Si$_{0.5}$Ge$_{0.5}$(100) (2×1) reconstruction with one F on each atom of the dimers, etch step F2(g) → F (on a further Ge and a further Ge) + F (on its neighbour Si), with the surface's Ge-Ge parted (the first reaction of F2 near the Ge-Si back bond of (*Si)2GeF2; once the site has reacted with 1 F2), initial bond lengths at one Ge site: Ge–F 1.72 and 1.77 Å, Ge–Si 2.39 and 2.40 Å, cell area 1.22 nm² by r²SCAN+rVV10 (remark: one random arrangement of the alloy; the saddle may be that of another motion) -> zero-point energy contribution to the activation energy from the adsorbed state -0.01 eV, zero-point energy correction to the transition-state energy, relative to the separated reactants 0.01 eV